DFT results

Calculations on triclinic Mn(PO4)F [P-1, #2] (T = 600 K) with r2SCAN+U yield a frequency at which the normalised accumulated lattice thermal conductivity for 100 nm crystallites reaches 50% of 104 cm^-1 and a frequency at which the normalised accumulated lattice thermal conductivity for 100 nm crystallites reaches 90% of 351 cm^-1.
With r²SCAN, we obtain for trigonal MgInAlF6 [P312, #149] (T = 300 K) a frequency at which the normalised accumulated lattice thermal conductivity for 100 nm crystallites reaches 50% of 145 cm^-1 and a frequency at which the normalised accumulated lattice thermal conductivity for 100 nm crystallites reaches 90% of 339 cm^-1.
With r2SCAN+U, we obtain for cubic Sr2MnTiO6 [Fm-3m, #225] (T = 600 K) a frequency at which the normalised accumulated lattice thermal conductivity for 100 nm crystallites reaches 50% of 179 cm^-1 and a frequency at which the normalised accumulated lattice thermal conductivity for 100 nm crystallites reaches 90% of 385 cm^-1.
Calculations on orthorhombic Ba3SiS5 [Pnma, #62] (T = 600 K) with r2SCAN+rVV10 yield a frequency at which the normalised accumulated lattice thermal conductivity for 100 nm crystallites reaches 50% of 36 cm^-1 and a frequency at which the normalised accumulated lattice thermal conductivity for 100 nm crystallites reaches 90% of 96 cm^-1.
Calculations on orthorhombic BaAu2P4 [Fddd, #70] (T = 600 K) with r²SCAN yield a frequency at which the normalised accumulated lattice thermal conductivity for 100 nm crystallites reaches 50% of 111 cm^-1 and a frequency at which the normalised accumulated lattice thermal conductivity for 100 nm crystallites reaches 90% of 230 cm^-1.
With r2SCAN+rVV10, we obtain for Pb3Bi2S6 [C2/m] (at 300 K) a frequency at which the normalised accumulated lattice thermal conductivity for 100 nm crystallites reaches 50% of 35 cm^-1 and a frequency at which the normalised accumulated lattice thermal conductivity for 100 nm crystallites reaches 90% of 144 cm^-1.
With r²SCAN, we obtain for orthorhombic Na3Ca2BiO6 [Fddd, #70] (T = 300 K) a frequency at which the normalised accumulated lattice thermal conductivity for 100 nm crystallites reaches 50% of 70 cm^-1 and a frequency at which the normalised accumulated lattice thermal conductivity for 100 nm crystallites reaches 90% of 222 cm^-1.
With r²SCAN, we obtain for LaRh2O6 [P-31m] (at 600 K) a frequency at which the normalised accumulated lattice thermal conductivity for 100 nm crystallites reaches 50% of 84 cm^-1 and a frequency at which the normalised accumulated lattice thermal conductivity for 100 nm crystallites reaches 90% of 297 cm^-1.
With r2SCAN+rVV10, we obtain for monoclinic NiMnS4 [C2/m, #12] (T = 600 K) a frequency at which the normalised accumulated lattice thermal conductivity for 100 nm crystallites reaches 50% of 101 cm^-1 and a frequency at which the normalised accumulated lattice thermal conductivity for 100 nm crystallites reaches 90% of 169 cm^-1.
Calculations on cubic Co2Pt2O7 [Fd-3m, #227] (T = 300 K) with r2SCAN+U yield a frequency at which the normalised accumulated lattice thermal conductivity for 100 nm crystallites reaches 50% of 88 cm^-1 and a frequency at which the normalised accumulated lattice thermal conductivity for 100 nm crystallites reaches 90% of 271 cm^-1.
Calculations on tetragonal praseodymium oxytelluride (Pr2O2Te) [I4/mmm, #139] (T = 300 K) with r²SCAN yield a frequency at which the normalised accumulated lattice thermal conductivity for 100 nm crystallites reaches 50% of 84 cm^-1 and a frequency at which the normalised accumulated lattice thermal conductivity for 100 nm crystallites reaches 90% of 386 cm^-1.
Calculations on SrGeTeO6 [P312] (at 300 K) with r²SCAN yield a frequency at which the normalised accumulated lattice thermal conductivity for 100 nm crystallites reaches 50% of 91 cm^-1 and a frequency at which the normalised accumulated lattice thermal conductivity for 100 nm crystallites reaches 90% of 306 cm^-1.